First-principles data

## the gas-phase dissociative electron attachment e⁻ + LaCl2(NHMe) → LaCl(NHMe)⁻ + Cl
B2GP-PLYP-D3(BJ)//ωB97X-D3(BJ) results
remark: not checked against measurements
thermodynamic threshold energy at 0 K: 4.45 eV

## CH3CCH on Ru(10-11)
rev-vdW-DF2 results
remark: this method missed its lab check on binding energies
harmonic free energy of adsorption at 10 Pa and 200 °C: -2.04 eV
harmonic free energy of adsorption at 10 Pa and 300 °C: -1.77 eV
harmonic free energy of adsorption at 10 Pa and 400 °C: -1.52 eV

## Al on Si's site in a stack of amorphous SiO2 between TaN(001) electrodes with 4.0 more O per nm², 9.5 Å from the electrode's outer plane at interface 1, in the amorphous SiO2, at a site bonded to 4 O, 8.0×10¹³ per cm²
LAK results
remark: one site in one model; includes another atom's leaving its site
charge state q(EF = EF,electrode): -1 e
electrons donated by the defect to the electrode (Bader): -0.46
Bader partial charge of Al: 2.63 e

## gas-phase ion-pair formation e⁻ + GaCl(NMe2) → Ga(NMe2)⁺ + Cl⁻ + e⁻
CCSD(T)//ωB97X-D3(BJ) results
remark: not checked against measurements
thermodynamic threshold energy at 0 K: 6.43 eV

## alpha-quartz silica, iron at an interstitial site (Fe_{i}), charge +2, spin 2, about C1 symmetry, nucleus: O with 2 Si at 1.65 to 1.68 Å and 1 Fe at 2.21 Å, 2.21 Å from the atom with the most spin
HSE06 results
oxygen-17 hyperfine interaction tensor eigenvalue closest to zero: -7.24 MHz
intermediate-magnitude principal value of the ¹⁷O hyperfine tensor: -7.70 MHz
largest-magnitude principal value of the ¹⁷O hyperfine tensor: -12.6 MHz
core correction A1c to the ¹⁷O Fermi-contact hyperfine coupling: 0.80 MHz

## Al(CH3) on Ir(111), surface cell area 1.03 nm²
RPBE//rev-vdW-DF2 results
remark: not checked against measurements
average formation energy per adsorbate at a coverage of 1.0 nm⁻², relative to bulk Al and gas-phase CH4 and H2: -1.21 eV
average formation energy per adsorbate at a coverage of 2.9 nm⁻², relative to bulk Al and gas-phase CH4 and H2: -1.20 eV
average formation energy per adsorbate at a coverage of 3.9 nm⁻², relative to bulk Al and gas-phase CH4 and H2: -1.19 eV
average formation energy per adsorbate at a coverage of 5.8 nm⁻², relative to bulk Al and gas-phase CH4 and H2: -1.13 eV
average formation energy per adsorbate at a coverage of 6.8 nm⁻², relative to bulk Al and gas-phase CH4 and H2: -1.08 eV
average formation energy per adsorbate at a coverage of 8.7 nm⁻², relative to bulk Al and gas-phase CH4 and H2: -0.80 eV

## Σ = 3 asymmetrical [1-10] tilt boundary (552)/(112) in b.c.c. iron
r2SCAN results
remark: not checked against measurements
single-crystal cleavage work parallel to the boundary planes: 5.22 J/m²

## P at a Si site of the [001] Σ5 (310) symmetric tilt grain boundary in C1 (CaF2-type) NiSi2, segregation site: most compressed Si, boundary area per solute atom = 0.92 nm²
r2SCAN results
remark: not checked against measurements
ΔE_seg from a substitutional site in bulk NiSi2 (negative = attractive): 0.04 eV